Calculations on the gas-phase dissociation PtMe3(NH2) → PtMe2(NH2) + CH3 with B2GP-PLYP-D3(BJ)//ωB97X-D3(BJ) (remark: not checked against measurements) yield a bond dissociation energy at 0 K of 2.05 eV. Calculations on the gas-phase dissociation FeF2(CO)2 → FeF2(CO) + CO with CCSD(T)//ωB97X-D3(BJ) (remark: not checked against measurements) yield a bond dissociation energy at 0 K of 0.50 eV. Calculations on the gas-phase dissociation ScCl2(OSiMe3) → ScCl2 + OSiMe3 with r2SCAN-D4//ωB97X-D3(BJ) (remark: not checked against measurements) yield a bond dissociation energy at 0 K of 5.75 eV. Calculations on the removal of CO from gaseous CoBr(CO)₃ to leave CoBr(CO)₂ with CCSD(T)//ωB97X-D3(BJ) (remark: not checked against measurements; some of this molecule's thresholds have a large triples correction; a ground state's spin is unsure) yield a bond dissociation energy at 0 K of 1.08 eV. With PBE0-D3(BJ)//ωB97X-D3(BJ), we obtain for the gas-phase dissociation Cu(thd)2 → Cu(thd) + thd (thd: 2,2,6,6-tetramethyl-3,5-heptanedionato) (remark: not checked against measurements) a bond dissociation energy at 0 K of 3.37 eV. Calculations on the gas-phase dissociation Mn(EtCp)(OH) → Mn(EtCp) + OH with B2GP-PLYP-D3(BJ)//ωB97X-D3(BJ) (remark: not checked against measurements) yield a bond dissociation energy at 0 K of 4.17 eV. Calculations on the gas-phase dissociation RhCp(CO)(thf) → Rh(CO)(thf) + Cp (thf: tetrahydrofuran) with PBE0-D3(BJ)//ωB97X-D3(BJ) (remark: not checked against measurements) yield a bond dissociation energy at 0 K of 2.83 eV. With CCSD(T)//ωB97X-D3(BJ), we obtain for the removal of C₂H₄ from gaseous Mo(C₂H₄)(CO)₃ to leave Mo(CO)₃ (remark: not checked against measurements) a bond dissociation energy at 0 K of 1.26 eV.